DFT results

| crystal | space group | method | remark | theoretical E$_{CBM}$ − E$_{VBM}$ over the mesh k-points only (may exceed the true E$_{g}$, taken as 0 if below 0.1 eV) [eV] |
|---|---|---|---|---|
| monoclinic Ba$_{5}$CoO$_{12}$Pb$_{3}$ | Cm | PBE+U | - | 0.48 |
| FeNiGeO4 | Pnma | PBE+U | - | 1.83 |
| monoclinic BeCrO$_{4}$V | P2$_{1}$/c | PBE+U | - | 2.13 |
| trigonal Mn$_{4}$O$_{9}$Ta$_{2}$ | P-3c1 | DFT-r2SCAN | - | 2.64 |
| monoclinic Mn$_{5}$MoO$_{8}$ | C2 | DFT-r2SCAN | - | 0.00 |
| rhombohedral Cr$_{3}$O$_{7}$P | R3m | PBE+U | - | 0.89 |
| Ho₂RhCoNi₂ | Pnma | DFT-PBE | 4f levels left out | 0.00 |
| orthorhombic Ge$_{4}$Ni$_{4}$Sc$_{3}$ | Immm | DFT-PBE | - | 0.00 |